Calculated properties

| Compound | Symmetry | System | Method | Remark | Result |
|---|---|---|---|---|---|
| CF3C(O)CC(CF3)O adsorbed on the Cu(111) surface | - | - | optB88-vdW//rev-vdW-DF2 | the same calculation in rev-vdW-DF2 missed its lab check | formation energy relative to H2O(g), CH4(g), HF(g) and H2(g) 9.56 eV |
| amorphous SiO2 film surface with an areal OH density of 4.1/nm² | - | reaction O-H* + MoO2Cl2 → O-MoO2Cl* + HCl at a full inhibitor layer of 1,2,4-triazole (bound by triazole + OH* → C2H2N3* + H2O; 3.4 per nm²), less one molecule per cell,, slab cell with a surface area of 1.45 nm² | r2SCAN+rVV10 | not checked against measurements; one patch of a glass that a learned potential made; the slab has a lower form | apparent barrier (transition state vs. separated reactants) -0.18 eV; ETS − EIS, with the adsorbed state as initial state (IS) 0.91 eV; overall reaction energy, separated reactants to separated products 0.09 eV |
| Ti2ReB2 | P4/mbm | crystal structure from r2SCAN | LAK + Boltzmann transport with a constant mean free path | the same calculation in r2SCAN missed its lab check; a component's sign depends on the scattering that is assumed; so anisotropic that a polycrystal's value can lie far from the mean | low-field ordinary Hall constant at 295 K for a field applied along the a direction (positive if hole-like) -0.072 ×10⁻¹⁰ m³/C; initial slope dρ_H/dB of the ordinary Hall resistivity at 295 K for B ∥ c (negative if electron-like) 4.59 ×10⁻¹⁰ m³/C; orientationally averaged weak-field ordinary Hall coefficient at 295 K 1.48 ×10⁻¹⁰ m³/C |
| Si(100)-(2×1), with one H on each dimer atom, then modified (H replaced by Br: 5.1 per nm²) | - | recoil ejection of Br from the surface, kick along the outward normal to the Br atom, which has 1 Br-Si bond to the surface and is outermost, 1.18 nm² cell at 0 K | r2SCAN meta-GGA | Bader's method divides the host's own bonds unreliably | average QTAIM charge of the Si atoms directly bonded to it before the impulse 0.56 e |
| SnS-structured monolayer SnTe | - | +1% in-plane biaxial strain, relaxed starting from a polar phase | HSE06 on r2SCAN+rVV10 geometries | not checked against measurements | 2D polarization (in-plane) 243 pC/m; cation effective charge over the full polar displacement 6.0 e |
| amorphous form of InGaZnO4 | - | O atom (bonded to 2 In and 1 Zn; 2.78 Å from the defect) at interstitial H (charge -1; as H on metal; nearest metals Ga at 1.6 Å, Ga at 2.1 Å, Zn at 3.3 Å, In at 3.3 Å and Ga at 3.3 Å) | r2SCAN meta-GGA | not checked against measurements; a learned potential made the glass; usually not the lowest form at this charge; without the cell's charged background, about 0.2 eV higher per unit of positive charge; with the core hole its sign may differ | initial-state ΔBE(O 1s) vs. the O mean in the defect-free film -0.53 eV; initial-state oxygen 1s core-electron binding energy minus that of the same atom without the defect -0.02 eV |
| gas-phase DEA reaction CHF2OCH3 + e⁻ → CH3OCHF + F⁻ | - | parent molecule: difluoromethyl methyl ether | ωB97M-V//ωB97X-D3(BJ) | not checked against measurements | thermochemical onset at 0 K 2.00 eV |
| TiOsP | P-62m | crystal structure from r2SCAN | r2SCAN + Boltzmann transport with a constant mean free path | this method missed its lab check; a component's sign depends on the scattering that is assumed; so anisotropic that a polycrystal's value can lie far from the mean | low-field ordinary Hall constant at 295 K for a field applied along the a direction (positive if hole-like) 1.03 ×10⁻¹⁰ m³/C; initial slope dρ_H/dB of the ordinary Hall resistivity at 295 K for B ∥ c (negative if electron-like) 9.47 ×10⁻¹⁰ m³/C; orientationally averaged weak-field ordinary Hall coefficient at 295 K 3.84 ×10⁻¹⁰ m³/C |
| free pair of neutral silicon and gallium atoms | - | lowest-lying state found, measured from the free-atom dissociation limit | scalar-relativistic Hartree-Fock | not checked against measurements | interatomic potential at 1.1 Å 44.79 eV; interatomic potential at 1.2 Å 30.62 eV; interatomic potential at 1.3 Å 21.07 eV; interatomic potential at 1.4 Å 14.38 eV; interatomic potential at 1.5 Å 9.645 eV; interatomic potential at 1.6 Å 6.301 eV |
| α-alumina | - | Al vacancy, ground-state configuration in each charge state | HSE06 hybrid DFT | the supercell may bias an open shell's anisotropy; not checked against measurements | P_min (q = -2, EF at VBM), lowest principal value of the elastic dipole tensor Pij (P > 0 for expansion) 1.7 eV; intermediate principal component of the defect elastic dipole in charge state -2, Fermi energy at the valence-band maximum, positive for a defect that expands the host 11.3 eV; maximum principal elastic dipole, charge -2, EF − E_VBM = 0 (positive for expansion) 13.6 eV |
| gas-phase dissociative electron attachment e⁻ + B(tBu)Cl2 → BCl2 + tBu⁻ | - | - | B2GP-PLYP-D3(BJ)//ωB97X-D3(BJ) | not checked against measurements | thermochemical onset at 0 K 4.21 eV |
| free pair of neutral xenon and hafnium atoms | - | lowest-energy electronic solution found, head-on encounter, energy as ECM | scalar-relativistic LDA | not checked against measurements; lacks spin-orbit coupling, which matters here | minimum approach distance at an energy of 1 eV 2.422 Å; minimum approach distance at an energy of 3 eV 2.192 Å; minimum approach distance at an energy of 10 eV 1.897 Å; minimum approach distance at an energy of 30 eV 1.601 Å; minimum approach distance at an energy of 100 eV 1.279 Å |
| amorphous multicomponent oxide with In, Ga and Zn cations in a mole ratio of 10:1:1 | - | In atom (bonded to 5 O; 3.27 Å from the defect) at interstitial H (charge -1; as H on metal; nearest metals In at 2.0 Å, In at 2.0 Å, In at 2.5 Å, In at 3.0 Å and Zn at 3.1 Å) | HSE06 on r2SCAN geometries | such values missed their lab check, which had only other elements; a learned potential made the glass; usually not the lowest form at this charge; the sign means little, as η is near 1 | QCC C_Q for In-115 221 MHz |
| unsupported 10-cation-layer slab model of the rutile (P42/mnm) TiO2 (001) surface | - | uncapped, biaxial strain: +2% | r2SCAN+rVV10 | not checked against measurements; the k-mesh can miss a band edge | ionization energy (IE) on the side with the higher vacuum energy 6.27 eV; lower of the two faces' vacuum levels minus the valence band edge energy 6.22 eV; electron affinity χ on the side with the higher vacuum level 3.65 eV; lower-vacuum-level-side electron affinity 3.61 eV; calculated VBM–CBM gap (counting any surface states) 2.62 eV |
| zinc-blende SiGe | - | Hf diffusing interstitially, an ordered alloy, path: the lowest for long-range travel, charge +1 | r2SCAN meta-GGA | a change of spin could lower the barrier; not checked against measurements | lowest principal value of the elastic dipole difference, saddle point minus orientation-averaged ground state (positive = expansive) 1.0 eV; intermediate principal component of the activation elastic dipole, saddle point minus orientation-averaged ground state (positive if it expands the crystal) 8.8 eV; largest eigenvalue of ΔPij = Pij(saddle) − ⟨Pij(ground state)⟩ averaged over orientations (positive for lattice expansion) 8.8 eV |
| free-standing monolayer 1H-MoS2 at 2% biaxial tension with two S vacancies, one in each face and as close as possible, plus one adsorbed Au atom | - | - | rev-vdW-DF2 on r2SCAN+rVV10 geometries | not checked against measurements; the top is a crossing of two electronic states; leaving the opening costs more | cross-layer diffusion barrier starting at the landing site 2.20 eV |
| CH3OH(ads) on IrAl(110) with Al/Ir termination | - | - | detailed balance with unit sticking on r2SCAN+rVV10//rev-vdW-DF2 | the same calculation in rev-vdW-DF2 missed its lab check on binding energies | log10 of the desorption rate constant in s⁻¹ at 200 °C 7.6; log10 of the desorption rate constant in s⁻¹ at 300 °C 9.0; log10 of the desorption rate constant in s⁻¹ at 400 °C 10.0 |
| the gas-phase reaction AlCl2(OMe) → AlHCl2 + HCHO | - | - | ωB97M(2)//PBE0-D3(BJ) | not checked against measurements; the saddle lies below the separated products | HTS − H_reactants at 298 K, single step 182.2 kJ/mol |
| SrTiO3 (perovskite, 4 f.u. cell, 1 Hf in place of Ti) | - | (111) epilayer, in-plane strain ε∥ = 0%, space group P1, pseudocubic a ≤ b ≤ c | DFT (PBEsol) | the same calculation in PBEsol on the r2SCAN+rVV10 structure missed its lab check; for one orientation of the dopants | high-frequency dielectric constant along a 5.55; high-frequency relative permittivity ε∞ in the b direction 5.56; clamped-ion dielectric constant in the c direction 5.44 |
| bixbyite scandium oxide | - | Mg dopant on a Sc site, Wyckoff position 24d, coordinated by 6 O at an average distance of 2.12 Å | r2SCAN with HSE06 band edges | this method missed its lab check | most positive stable charge 1 e; lowest stable defect charge state -1 e |
| zinc-blende aluminum phosphide | - | Ga dopant on an Al site, neutral defects at 1e20 cm⁻³ | PBEsol (partly with r2SCAN force constants) + T-matrix and Boltzmann transport | the same calculation in r2SCAN missed its lab check | reduction in lattice thermal conductivity at 300 K 36 %; increase in thermal resistivity at 300 K 6.9 m K/kW |
| I in place of one Al atom in the top plane of the Al-terminated Al3Ta(110) surface | - | I relaxes off the site | r2SCAN+rVV10 on rescaled rev-vdW-DF2 geometries | the same calculation in rev-vdW-DF2 missed its lab check on pure metals | E_f(I_Al) vs. HI(g) − 0.5 H2(g) and solid Al -0.31 eV; energy of the impurity at this site relative to the same kind of site 5.3 Å deep (negative means more stable here) -4.76 eV |
| CH3CHCH adsorbed on Mo/Si-terminated tetragonal MoSi2(110) | - | - | rev-vdW-DF2 | this method missed its lab check | energy of formation from CH4(g) and H2(g) 2.04 eV |
| gaseous IrCp(PF3) | - | name: (cyclopentadienyl)(trifluorophosphine)iridium | ωB97M-V//ωB97X-D3(BJ) | a ground state's spin is unsure | Ir 5d contribution to the orbital from which the electron is removed in vertical ionisation 33 %; C 2p contribution to the orbital from which the electron is removed in vertical ionisation 30 %; Ir 6s contribution to the orbital from which the electron is removed in vertical ionisation 25 %; P 3p contribution to the orbital from which the electron is removed in vertical ionisation 4 %; fraction of the orbital vacated by vertical ionization not spanned by the occupied free-atom shells 6 %; RMS radius of the vertically ionized orbital 1.9 Å |